Computed values

Sc5N4 (R-3m) by vdW-DF3-opt1 -> formation energy -2.0 eV per atom